Formula  Space group  Case  Method  Result  measured
Ti3B2Si  P6_3/mmc  N atom occupying a B lattice site, dopant: N, 25%  GGA-PBE  electronic DOS in a window of about ±0.4 eV centered on the Fermi energy 0.480 states/eV per atom  -
ordered W0.25Mo0.75Se0.5Te1.5  Imm2  As atom occupying a Se lattice site, 1 out of 4  rVV10  lattice parameter along the a axis 3.556 angstrom; lattice constant b 27.68 angstrom; lattice parameter c 6.141 angstrom; ⟨dNN⟩ (dopant site, 3-fold coordination) 2.578 angstrom; lattice volume change on a per-atom basis -0.790 %  -
ordered Sn0.5Ge0.25Si0.25O2  I-4  -  GGA-PBEsol  lattice parameter along the a axis 4.757 angstrom; lattice parameter c 10.70 angstrom  -
C15 LaNi2  -  Zn atom occupying a Ni lattice site, 1 out of 16  r²SCAN  electronic DOS in a window of about ±0.4 eV centered on the Fermi energy 0.668 states/eV per atom  -
alpha′-CoFe  -  (110) surface, 6.0 Å slab  LDA  electronic DOS in a window of about ±0.2 eV centered on the Fermi energy 0.886 states/eV per atom; spin polarization near the Fermi level -55.06 %; largest atomic spin magnetic moment 2.744 μ_B  -
Al3NPAs  P3m1  Te atom occupying a P lattice site, 1 out of 4  MACE-MPA-0+D3(BJ) (machine-learned potential)  substitution energy E_sub 1.24 eV  -
ordered In0.5Al0.5N  P3m1  neutral Al vacancy, 36-atom supercell, +1.6% in-plane biaxial strain, (0001)-oriented in the ordered crystal's frame  AM05  calculated largest gap near EF 0.846 eV; calculated energy gap between occupied and unoccupied states 0.000 eV  In0.5Al0.5N (alloy, wurtzite, P63mc): optical gap = 2.56 eV (film, sputtered on sapphire, degenerate n-type 10^20-10^21 cm-3, Burstein-Moss shifted)
ordered Ge1.5Si1.5N4  P-6  -  GGA-PBEsol  lattice parameter along the a axis 7.836 angstrom; lattice parameter c 2.995 angstrom  -